Formula & Space group & System & Theory & Remark & Result \\
\hline
the gas-phase reaction La(NiPr2)3 → La(NiPr2)2 + NiPr2 & - & - & a collision-limit estimate on ωB97M(2)//PBE0-D3(BJ) & not checked against measurements & upper limit of log10 k∞ (k∞ in s⁻¹) at 200 °C -18.5; upper limit of log10 k∞ (k∞ in s⁻¹) at 300 °C -11.7; upper limit of log10 k∞ (k∞ in s⁻¹) at 400 °C -6.9 \\
HfO₂/Ge(001) & - & model's 5 O atoms bonded to two Hf in the amorphous HfO2 in a stack & PBEsol on HSE06 geometries & atoms' shifts narrowly missed their lab check; one small model of the interface & average O 1s binding-energy shift in the initial-state approximation, referenced to the mean of the oxygen atoms inside the amorphous HfO₂ -0.45 eV; min ΔEB(O 1s, initial state) relative to the amorphous HfO₂ interior mean -0.78 eV; highest initial-state O 1s binding energy shift with respect to the average inside the a-HfO₂ -0.14 eV \\
polar orthorhombic (Pca21) Hf₀.₅Zr₀.₅O₂ with La on 6.25% of the cation sites and compensating vacancies on 1.56% of the O sites & - & (001)-oriented film, ε = -3% (biaxial), one Hf₁₅Zr₁₅La₂O₆₃ special quasirandom structure, monodomain, x1 along the long cell axis, x3 along P referenced to fluorite & r2SCAN+rVV10 & not checked against measurements; functionals disagree widely & piezoelectric coefficient e33 -0.48 C/m2 \\
α-Al₂O₃ & R3̄c, no. 167 & Zr on the Al site (Zr_Al), charge state +1, free-carrier scattering neglected, defect concentration 1 × 10²⁰ cm⁻³, directionally averaged & r2SCAN + T-matrix and Boltzmann transport & this method missed its lab check on dopants that give free carriers & lattice thermal conductivity at 300 K with defect scattering from the mass difference only 32.1 W/m·K \\
aqueous [CuBr(H2O)3] & - & tetrahedral, singlet & ωB97M-V/SMD//B3LYP-D4 with 12 explicit outer waters & - & total IAO charge on the outer water molecules 0.07 e \\
gaseous Hf(OSi(OCH3)(OSiH3)2)(CH3O)2Cp & - & - & ωB97X-D3(BJ) & - & μ 2.46 D \\
substitutional Al on one Si site 1.9 Å below the Si-terminated PtSi(011) surface & - & lattice parameters b < a < c & rev-vdW-DF2 & this method missed its lab check on pure metals & E_f(Al_Si) with respect to solid Al and Si -0.57 eV; energy of the impurity at this site relative to the same kind of site 5.1 Å deep (negative means more stable here) 0.27 eV \\
wurtzite AlN & P63mc & P on Al's site, charge +1, spin 1/2, about Cs symmetry & r2SCAN on HSE06 geometries & this charge is never the stable one & total spin-up minus spin-down population of the Al atoms 0.21 electrons; total spin-up minus spin-down population of the N atoms 0.42 electrons; total spin-up minus spin-down population of the P atoms 0.37 electrons \\
gaseous SiMe3(NHtBu) & - & name: (tert-butylamino)trimethylsilane & binary-encounter-Bethe (BEB) theory on Hartree-Fock orbitals with an ωB97M-V threshold & not checked against measurements & Maxwell-averaged electron ionisation rate coefficient ⟨σv⟩ at Te = 2 eV 5.1e-16 m³/s; Maxwell-averaged electron ionisation rate coefficient ⟨σv⟩ at Te = 3 eV 4.1e-15 m³/s; Maxwell-averaged electron ionisation rate coefficient ⟨σv⟩ at Te = 5 eV 2.9e-14 m³/s; Maxwell-averaged electron ionisation rate coefficient ⟨σv⟩ at Te = 10 eV 1.6e-13 m³/s \\
gas-phase dissociative electron attachment e⁻ + CoCl(tmeda) → Co(tmeda)⁻ (as loosely held pieces) + Cl & - & tmeda: tetramethylethylenediamine & PBE0-D3(BJ)//ωB97X-D3(BJ) & not checked against measurements & thermochemical threshold Eth(0 K) 4.87 eV \\
reaction Ru(EtCp)(dmpd)(g) + 38 O3(g) → Ru(s) + 14 CO2(g) + 38 O2(g) + 10 H2O(g) & - & dmpd: 2,4-dimethylpentadienyl & optB88-vdW//rev-vdW-DF2 & this method missed its lab check, putting depositions too far uphill & ΔEel for the reaction -130.34 eV; ΔG at 200 °C with each gas at 1 bar -145.68 eV; ΔG at 300 °C with each gas at 1 bar -149.02 eV; ΔG at 400 °C with each gas at 1 bar -152.26 eV \\
gaseous C6H5I⁻ & - & doublet, anion of: iodobenzene & ωB97X-D3(BJ) & - & Hirshfeld atomic charge of I -0.62 e; charge from Hirshfeld population analysis on the C atom with no H attached -0.12 e; min. signed Hirshfeld charge on one CH unit -0.06 e; maximum Hirshfeld group charge q_max(CH) -0.05 e; Hirshfeld ρs(I) 0.33; Hirshfeld spin population on the C atom not bonded to H 0.55 \\